Calculated properties

Formula; Case; Functional; Remark; Desorption energy of the etching product [eV]
five-coordinate site of α-AlF3(01-12); reaction AlBr3* → Al vacancy + AlBr3(g) at a top Al atom (originally bonded to 5 F), 1.92 nm² surface cell; rev-vdW-DF2//r²SCAN+rVV10; "not checked against measurements; a state may be metastable"; 2.32
clean (0001) facet of α-Al2O3; reaction Al(dmae)3* + 3 H* (on O) → Al vacancy holding 3 H + Al(dmae)3(g) (dmae = 2-dimethylaminoethoxide) at a top Al atom (originally bonded to 3 O), 1.37 nm² surface cell; HSE06-D3(BJ)//r²SCAN+rVV10; "not checked against measurements; a state may be metastable; crowded by its periodic images"; 6.86
F-terminated m-HfO2(-111) (18.3 F nm⁻²); reaction HfI* + 3 F* → Hf vacancy + HfF3I(g) at a top Hf atom (originally bonded to already come out onto the surface, 6.3 Å from its site, and has 6 F), with surface reconstruction, 1.31 nm² surface cell; RPBE//r²SCAN+rVV10; "not checked against measurements; the surface has many rebuilt forms, and lower ones may exist; the surface is metastable, as it has a lower form"; 0.64